Computed values

MnTe [I4/m] / PBEsol / density of states within about 0.2 eV of the Fermi energy: 0.713 states/eV per atom / spin polarisation in the vicinity of the Fermi level: -17.74 % / max. atomic spin moment ms: 2.651 μB; vs experiment: MnTe (NiAs type, P63/mmc): ordered moment 5 μB (for Mn)
TaV2C [Cmcm] / r2SCAN / density of states within about 0.2 eV of the Fermi energy: 0.386 states/eV per atom
bcc aluminum, P = 5 GPa / rSCAN / density of states within about 0.2 eV of the Fermi energy: 0.369 states/eV per atom / avg. Fermi velocity vF: 16.73 10⁵ m/s
Hf4PtPd [P4/mmm], (001) plane strained biaxially by +0.75% / r2SCAN / density of states within about 0.2 eV of the Fermi energy: 0.520 states/eV per atom / strain-induced change in total energy: 1.272 meV/atom / avg. in-plane stress (+ = tension): 1.429 GPa